Simulation summary

Li<sub>3</sub>Ir<sub>2</sub>H<sub>9</sub> (P6<sub>3</sub>/mmc, #194) by r²SCAN => conduction-band density-of-states effective mass 2.6 m_e, electron effective density of states (Nc) at 300 K 1.1e+20 cm⁻³, spacing of the two lowest CBs 0.35 eV, hole effective mass 3.8 m_e, DOS effective mass m*<sub>DOS</sub> (holes) 8.1 m_e, 300 K effective density of valence-band states N<sub>V</sub> 5.8e+20 cm⁻³
NaTlGeF<sub>6</sub> (P312, #149) by r²SCAN => conduction-band density-of-states effective mass 0.66 m_e, electron effective density of states (Nc) at 300 K 1.3e+19 cm⁻³, spacing of the two lowest CBs 1.78 eV, hole effective mass 1.6 m_e, DOS effective mass m*<sub>DOS</sub> (holes) 2.4 m_e, 300 K effective density of valence-band states N<sub>V</sub> 9.5e+19 cm⁻³
C<sub>26</sub>H<sub>8</sub>F<sub>2</sub>N<sub>4</sub>S<sub>4</sub> (P-1, #2) by r²SCAN+rVV10 => conduction-band density-of-states effective mass 3.3 m_e, electron effective density of states (Nc) at 300 K 1.5e+20 cm⁻³, spacing of the two lowest CBs 2.11 eV, hole effective mass 7.3 m_e, DOS effective mass m*<sub>DOS</sub> (holes) 9.8 m_e, 300 K effective density of valence-band states N<sub>V</sub> 7.7e+20 cm⁻³
Ca<sub>4</sub>BiSbS (Cmcm, #63) by r²SCAN+rVV10 => conduction-band density-of-states effective mass 0.41 m_e, electron effective density of states (Nc) at 300 K 6.7e+18 cm⁻³, spacing of the two lowest CBs 0.05 eV, hole effective mass 0.39 m_e, DOS effective mass m*<sub>DOS</sub> (holes) 0.47 m_e, 300 K effective density of valence-band states N<sub>V</sub> 8.2e+18 cm⁻³
CsRb<sub>2</sub>H<sub>3</sub> (P-3m1, #164) by r²SCAN+rVV10 => conduction-band density-of-states effective mass 1.1 m_e, electron effective density of states (Nc) at 300 K 3e+19 cm⁻³, spacing of the two lowest CBs 0.97 eV, hole effective mass 0.95 m_e, DOS effective mass m*<sub>DOS</sub> (holes) 1.6 m_e, 300 K effective density of valence-band states N<sub>V</sub> 4.9e+19 cm⁻³
Cs<sub>3</sub>LiCr<sub>2</sub>Cl<sub>9</sub> (C2/m, #12) by r²SCAN+U+rVV10 => conduction-band density-of-states effective mass 0.61 m_e, electron effective density of states (Nc) at 300 K 1.2e+19 cm⁻³, energy of the next same-spin conduction band above the lowest conduction band 0.19 eV, energy separation to the opposite-spin conduction band minimum 2.26 eV, hole effective mass 3.3 m_e, DOS effective mass m*<sub>DOS</sub> (holes) 3.8 m_e
HP-vanadyl pyrophosphate by r²SCAN+U => conduction-band density-of-states effective mass 9.0 m_e, electron effective density of states (Nc) at 300 K 6.7e+20 cm⁻³, energy of the next same-spin conduction band above the lowest conduction band 0.00 eV, hole effective mass 26 m_e, DOS effective mass m*<sub>DOS</sub> (holes) 31 m_e, 300 K effective density of valence-band states N<sub>V</sub> 4.3e+21 cm⁻³
Sr6AsN2I3 (C2/m) by r²SCAN+rVV10 => conduction-band density-of-states effective mass 1.3 m_e, electron effective density of states (Nc) at 300 K 3.9e+19 cm⁻³, spacing of the two lowest CBs 0.30 eV, hole effective mass 6.4 m_e, DOS effective mass m*<sub>DOS</sub> (holes) 8.4 m_e, 300 K effective density of valence-band states N<sub>V</sub> 6.1e+20 cm⁻³
ordered Fr<sub>2</sub>Te<sub>0.5</sub>Se<sub>0.5</sub> (P4/mmm, #123) by r²SCAN+rVV10 => conduction-band density-of-states effective mass 0.28 m_e, electron effective density of states (Nc) at 300 K 3.6e+18 cm⁻³, spacing of the two lowest CBs 0.93 eV, hole effective mass 2.3 m_e, DOS effective mass m*<sub>DOS</sub> (holes) 4.1 m_e, 300 K effective density of valence-band states N<sub>V</sub> 2.1e+20 cm⁻³
MgCdTi<sub>2</sub>O<sub>6</sub> (R3, #146) by r²SCAN => conduction-band density-of-states effective mass 12 m_e, electron effective density of states (Nc) at 300 K 1.1e+21 cm⁻³, spacing of the two lowest CBs 0.14 eV, hole effective mass 2.0 m_e, DOS effective mass m*<sub>DOS</sub> (holes) 2.9 m_e, 300 K effective density of valence-band states N<sub>V</sub> 1.2e+20 cm⁻³
Zn<sub>2</sub>TeF<sub>8</sub> (C2/m, #12) by r²SCAN => conduction-band density-of-states effective mass 1.5 m_e, electron effective density of states (Nc) at 300 K 4.8e+19 cm⁻³, spacing of the two lowest CBs 2.21 eV, hole effective mass 1.3 m_e, DOS effective mass m*<sub>DOS</sub> (holes) 3.6 m_e, 300 K effective density of valence-band states N<sub>V</sub> 1.7e+20 cm⁻³
Na<sub>3</sub>PaNp<sub>3</sub>S<sub>8</sub> (R-3m, #166) by r²SCAN => conduction-band density-of-states effective mass 0.89 m_e, electron effective density of states (Nc) at 300 K 2.1e+19 cm⁻³, energy of the next same-spin conduction band above the lowest conduction band 0.10 eV, energy separation to the opposite-spin conduction band minimum 0.50 eV, hole effective mass 23 m_e, DOS effective mass m*<sub>DOS</sub> (holes) 7.4 m_e
RbKPaCl<sub>6</sub> (P-31c, #163) by r²SCAN+rVV10 => conduction-band density-of-states effective mass 28 m_e, electron effective density of states (Nc) at 300 K 3.7e+21 cm⁻³, energy of the next same-spin conduction band above the lowest conduction band 0.00 eV, energy separation to the opposite-spin conduction band minimum 0.34 eV, DOS effective mass m*<sub>DOS</sub> (holes) 24 m_e, 300 K effective density of valence-band states N<sub>V</sub> 2.9e+21 cm⁻³
NaZnPO4 (I-4) by r²SCAN => conduction-band density-of-states effective mass 0.51 m_e, electron effective density of states (Nc) at 300 K 9e+18 cm⁻³, spacing of the two lowest CBs 4.22 eV, hole effective mass 6.7 m_e, DOS effective mass m*<sub>DOS</sub> (holes) 21 m_e, 300 K effective density of valence-band states N<sub>V</sub> 2.5e+21 cm⁻³
Na<sub>4</sub>CeTb<sub>3</sub>S<sub>8</sub> (R-3m, #166) by r²SCAN => conduction-band density-of-states effective mass 0.80 m_e, electron effective density of states (Nc) at 300 K 1.8e+19 cm⁻³, energy of the next same-spin conduction band above the lowest conduction band 0.00 eV, energy separation to the opposite-spin conduction band minimum 0.04 eV, DOS effective mass m*<sub>DOS</sub> (holes) 18 m_e, 300 K effective density of valence-band states N<sub>V</sub> 2e+21 cm⁻³
C13H21NO2 (P-1) by r²SCAN+rVV10 => conduction-band density-of-states effective mass 5.2 m_e, electron effective density of states (Nc) at 300 K 3e+20 cm⁻³, spacing of the two lowest CBs 0.01 eV, hole effective mass 9.9 m_e, DOS effective mass m*<sub>DOS</sub> (holes) 7.7 m_e, 300 K effective density of valence-band states N<sub>V</sub> 5.4e+20 cm⁻³
BaCdAsI (R-3m) by r²SCAN+rVV10 => conduction-band density-of-states effective mass 0.43 m_e, electron effective density of states (Nc) at 300 K 7e+18 cm⁻³, spacing of the two lowest CBs 0.56 eV, hole effective mass 1.1 m_e, DOS effective mass m*<sub>DOS</sub> (holes) 2.1 m_e, 300 K effective density of valence-band states N<sub>V</sub> 7.8e+19 cm⁻³
Tutton's salt Cs<sub>2</sub>Fe(SO<sub>4</sub>)<sub>2</sub>·6H<sub>2</sub>O by r²SCAN+U => conduction-band density-of-states effective mass 12 m_e, electron effective density of states (Nc) at 300 K 1.1e+21 cm⁻³, energy of the next same-spin conduction band above the lowest conduction band 0.00 eV, energy separation to the opposite-spin conduction band minimum 0.09 eV, DOS effective mass m*<sub>DOS</sub> (holes) 21 m_e, 300 K effective density of valence-band states N<sub>V</sub> 2.5e+21 cm⁻³
Na<sub>3</sub>YI<sub>6</sub> (C2, #5) by r²SCAN+rVV10 => conduction-band density-of-states effective mass 3.2 m_e, electron effective density of states (Nc) at 300 K 1.4e+20 cm⁻³, spacing of the two lowest CBs 0.03 eV, hole effective mass 1.7 m_e, DOS effective mass m*<sub>DOS</sub> (holes) 2.7 m_e, 300 K effective density of valence-band states N<sub>V</sub> 1.1e+20 cm⁻³
K<sub>7</sub>Au<sub>3</sub>O<sub>2</sub> (I4/mmm, #139) by r²SCAN => conduction-band density-of-states effective mass 1.9 m_e, electron effective density of states (Nc) at 300 K 6.6e+19 cm⁻³, spacing of the two lowest CBs 0.25 eV, hole effective mass 2.3 m_e, DOS effective mass m*<sub>DOS</sub> (holes) 8.0 m_e, 300 K effective density of valence-band states N<sub>V</sub> 5.7e+20 cm⁻³
TlSrCeCl<sub>6</sub> (P-31c, #163) by r²SCAN+U => conduction-band density-of-states effective mass 33 m_e, electron effective density of states (Nc) at 300 K 4.8e+21 cm⁻³, energy of the next same-spin conduction band above the lowest conduction band 0.00 eV, energy separation to the opposite-spin conduction band minimum 0.83 eV, DOS effective mass m*<sub>DOS</sub> (holes) 24 m_e, 300 K effective density of valence-band states N<sub>V</sub> 3e+21 cm⁻³
C<sub>8</sub>H<sub>5</sub>NiS<sub>5</sub> (P2<sub>1</sub>, #4) by r²SCAN+rVV10 => conduction-band density-of-states effective mass 9.3 m_e, electron effective density of states (Nc) at 300 K 7.1e+20 cm⁻³, energy of the next same-spin conduction band above the lowest conduction band 0.00 eV, hole effective mass 7.4 m_e, DOS effective mass m*<sub>DOS</sub> (holes) 7.8 m_e, 300 K effective density of valence-band states N<sub>V</sub> 5.5e+20 cm⁻³
Ca(OH)I (C2/m, #12) by r²SCAN+rVV10 => conduction-band density-of-states effective mass 0.32 m_e, electron effective density of states (Nc) at 300 K 4.6e+18 cm⁻³, spacing of the two lowest CBs 0.99 eV, hole effective mass 1.0 m_e, DOS effective mass m*<sub>DOS</sub> (holes) 2.2 m_e, 300 K effective density of valence-band states N<sub>V</sub> 8.3e+19 cm⁻³
monoclinic Na3Mn2USe6 (C2/m) by r²SCAN => conduction-band density-of-states effective mass 1.9 m_e, electron effective density of states (Nc) at 300 K 6.8e+19 cm⁻³, energy of the next same-spin conduction band above the lowest conduction band 0.13 eV, energy separation to the opposite-spin conduction band minimum 0.64 eV, hole effective mass 0.92 m_e, DOS effective mass m*<sub>DOS</sub> (holes) 1.4 m_e
MnV2O6 (C2/c) by r²SCAN+U => conduction-band density-of-states effective mass 4.7 m_e, electron effective density of states (Nc) at 300 K 2.5e+20 cm⁻³, energy of the next same-spin conduction band above the lowest conduction band 0.00 eV, energy separation to the opposite-spin conduction band minimum 0.14 eV, hole effective mass 7.3 m_e, DOS effective mass m*<sub>DOS</sub> (holes) 4.0 m_e
KH2Cl3 (C2/c) by r²SCAN => conduction-band density-of-states effective mass 0.44 m_e, electron effective density of states (Nc) at 300 K 7.4e+18 cm⁻³, spacing of the two lowest CBs 1.19 eV, hole effective mass 3.0 m_e, DOS effective mass m*<sub>DOS</sub> (holes) 7.0 m_e, 300 K effective density of valence-band states N<sub>V</sub> 4.6e+20 cm⁻³
ordered Na<sub>0.75</sub>Li<sub>0.25</sub>F (Cmmm, #65) by r²SCAN => conduction-band density-of-states effective mass 0.62 m_e, electron effective density of states (Nc) at 300 K 1.2e+19 cm⁻³, spacing of the two lowest CBs 3.64 eV, hole effective mass 6.7 m_e, DOS effective mass m*<sub>DOS</sub> (holes) 12 m_e, 300 K effective density of valence-band states N<sub>V</sub> 9.9e+20 cm⁻³
K<sub>5</sub>O<sub>2</sub>Cl (I4/mcm, #140) by r²SCAN => conduction-band density-of-states effective mass 0.49 m_e, electron effective density of states (Nc) at 300 K 8.6e+18 cm⁻³, spacing of the two lowest CBs 1.13 eV, hole effective mass 11 m_e, DOS effective mass m*<sub>DOS</sub> (holes) 17 m_e, 300 K effective density of valence-band states N<sub>V</sub> 1.8e+21 cm⁻³
lithium boron nitride (Li<sub>3</sub>BN<sub>2</sub>) (I4<sub>1</sub>/amd, #141) by r²SCAN => conduction-band density-of-states effective mass 1.5 m_e, electron effective density of states (Nc) at 300 K 4.6e+19 cm⁻³, spacing of the two lowest CBs 0.00 eV, hole effective mass 2.4 m_e, DOS effective mass m*<sub>DOS</sub> (holes) 12 m_e, 300 K effective density of valence-band states N<sub>V</sub> 9.9e+20 cm⁻³
Tl2DyScS4 (P2/m) by r²SCAN => conduction-band density-of-states effective mass 0.81 m_e, electron effective density of states (Nc) at 300 K 1.8e+19 cm⁻³, spacing of the two lowest CBs 0.16 eV, hole effective mass 0.37 m_e, DOS effective mass m*<sub>DOS</sub> (holes) 0.44 m_e, 300 K effective density of valence-band states N<sub>V</sub> 7.4e+18 cm⁻³
MnMoSe<sub>4</sub> (P-6m2, #187) by r²SCAN+rVV10 => conduction-band density-of-states effective mass 3.5 m_e, electron effective density of states (Nc) at 300 K 1.6e+20 cm⁻³, energy of the next same-spin conduction band above the lowest conduction band 0.00 eV, hole effective mass 1.2 m_e, DOS effective mass m*<sub>DOS</sub> (holes) 2.2 m_e, 300 K effective density of valence-band states N<sub>V</sub> 8.4e+19 cm⁻³
Ca<sub>2</sub>MgSb<sub>2</sub> (Cmc2<sub>1</sub>, #36) by r²SCAN+rVV10 => conduction-band density-of-states effective mass 0.46 m_e, electron effective density of states (Nc) at 300 K 7.8e+18 cm⁻³, spacing of the two lowest CBs 1.25 eV, hole effective mass 0.40 m_e, DOS effective mass m*<sub>DOS</sub> (holes) 0.54 m_e, 300 K effective density of valence-band states N<sub>V</sub> 9.8e+18 cm⁻³